Computed values

1. B3GaSb4 (P3m1): r2SCAN theoretical density 5.984 g/cm3, ⟨d_NN⟩ 2.325 angstrom, lattice parameter along the a axis 3.829 angstrom, c 12.88 angstrom, mean radius of the first coordination shell around the antimony site 2.320 angstrom
2. Sc7ZrSb4 (I-42m): r2SCAN theoretical density 5.326 g/cm3, ⟨d_NN⟩ 2.956 angstrom, lattice parameter along the a axis 5.975 angstrom, c 15.60 angstrom, mean nearest-neighbour (NN) distance of scandium for a coordination number of 5 3.005 angstrom, mean nearest-neighbour (NN) distance of zirconium for a coordination number of 5 3.000 angstrom
3. LuGeTe (P4/nmm): PBEsol theoretical density 9.049 g/cm3, ⟨d_NN⟩ 2.904 angstrom, lattice parameter along the a axis 3.923 angstrom, c 8.947 angstrom, mean Lu-site bond distance (CN = 9) 3.029 angstrom
4. Au2IrZn3 (P4/mmm): r2SCAN theoretical density 14.52 g/cm3, ⟨d_NN⟩ 2.666 angstrom, lattice parameter along the a axis 3.009 angstrom, c 9.882 angstrom, mean Zn-site bond distance (CN = 14) 2.869 angstrom
5. VGeSb (I4mm): r2SCAN theoretical density 7.955 g/cm3, ⟨d_NN⟩ 2.699 angstrom, lattice parameter along the a axis 3.417 angstrom, c 8.772 angstrom, mean Sb-site bond distance (CN = 10) 2.875 angstrom
6. Fe2CaI6 (C2/m): r2SCAN+rVV10 theoretical density 4.853 g/cm3, ⟨d_NN⟩ 2.850 angstrom, lattice parameter along the a axis 17.83 angstrom, lattice constant b 4.199 angstrom, c 8.595 angstrom, lattice angle β of the conventional cell 103.8 deg
7. CoFe3Cu (P2/m): PBEsol theoretical density 8.793 g/cm3, ⟨d_NN⟩ 2.444 angstrom, lattice parameter along the a axis 4.392 angstrom, lattice constant b 2.459 angstrom, c 10.30 angstrom, lattice angle β of the conventional cell 100.1 deg
8. Zn4MgSe5 (I-4m2): r2SCAN theoretical density 4.827 g/cm3, ⟨d_NN⟩ 2.469 angstrom, lattice parameter along the a axis 4.041 angstrom, c 28.68 angstrom, mean Se-site bond distance (CN = 4) 2.478 angstrom
9. CuHg2SbS4 (I-42m): r2SCAN theoretical density 6.011 g/cm3, ⟨d_NN⟩ 2.409 angstrom, lattice parameter along the a axis 5.878 angstrom, c 11.43 angstrom, mean Hg-site bond distance (CN = 4) 2.580 angstrom
10. In4SSeTe4 (Pm): r2SCAN+D3(BJ) theoretical density 6.129 g/cm3, ⟨d_NN⟩ 2.744 angstrom, lattice parameter along the a axis 7.260 angstrom, lattice constant b 4.099 angstrom, c 10.18 angstrom, lattice angle β of the conventional cell 104.9 deg
11. Au2Ca2AsP (P3m1): PBEsol theoretical density 7.639 g/cm3, ⟨d_NN⟩ 2.704 angstrom, lattice parameter along the a axis 4.312 angstrom, c 7.830 angstrom, mean P-site bond distance (CN = 3) 2.490 angstrom
12. Al2Sr3Se6 (I4/mmm): r2SCAN theoretical density 4.418 g/cm3, ⟨d_NN⟩ 2.625 angstrom, lattice parameter along the a axis 4.867 angstrom, c 25.09 angstrom, mean radius of the first coordination shell around the selenium site 2.494 angstrom
13. Au5Mo (Cmmm): r2SCAN (remark: not the ground state) theoretical density 17.00 g/cm3, ⟨d_NN⟩ 2.845 angstrom, lattice parameter along the a axis 4.288 angstrom, lattice constant b 12.14 angstrom, c 4.055 angstrom, mean Mo-site bond distance (CN = 12) 2.908 angstrom
14. LaAuNiZn (R3m): r2SCAN theoretical density 9.441 g/cm3, ⟨d_NN⟩ 2.679 angstrom, lattice parameter along the a axis 4.329 angstrom, c 14.95 angstrom, mean Au-site bond distance (CN = 10) 2.868 angstrom
15. Ta4Cr3 (I4/mmm): PBEsol theoretical density 14.07 g/cm3, ⟨d_NN⟩ 2.646 angstrom, lattice parameter along the a axis 3.083 angstrom, c 21.85 angstrom, mean Cr-site bond distance (CN = 8) 2.656 angstrom
16. Sc6Sn2C (P-3m1): r2SCAN theoretical density 4.633 g/cm3, ⟨d_NN⟩ 2.440 angstrom, lattice parameter along the a axis 6.385 angstrom, c 5.270 angstrom, mean C-site bond distance (CN = 6) 2.225 angstrom